DFT results

Calculations on a (001)-cut slab of CoBa2N2 (thickness ≈ 13 Å, indices referred to the ordered cell, O substituted for the outermost N) with r2SCAN yield a magnetic moment of 0.41 μB/atom.

Calculations on a Cd-on-Cu substitution (Cd_Cu) in CuAuZr in P-6m2, hexagonal (1 of 12 replaced) with PET-OMat-S (machine-learned potential) yield a substitution energy of 0.32 eV.

Calculations on the (100) surface plane of TiCs2ClBr5 in I4mm, tetragonal (14.9 Å thick film) with HISS+SOC yield a computed band gap of 3.24 eV.

Calculations on PbRaTeO6 in P312, trigonal with HSE06 yield an atomic volume of 17.1 Å³/atom.

With PBEsol, we obtain for AuFeSb4 in P2/m, monoclinic (remark: without LO-TO splitting) a maximum zone-center phonon frequency (no LO-TO splitting) of 290 cm^-1.

Calculations on TaBa2RbO5 in Immm, orthorhombic with HSE03 yield a computed band gap of 4.55 eV.

Calculations on CaRb2H4 in I4/mmm, tetragonal with HSE06 yield a computed band gap of 4.45 eV.

With PBEsol, we obtain for Pd2Co3Fe5 in P4/mmm, tetragonal an a of 2.733 Å, a cell parameter along the c axis of 15.97 Å, a crystallographic density D_x of 9.310 g cm⁻³, an average distance from each atom to its closest neighbor of 2.484 Å and a minimum distance between any two atoms of 2.398 Å.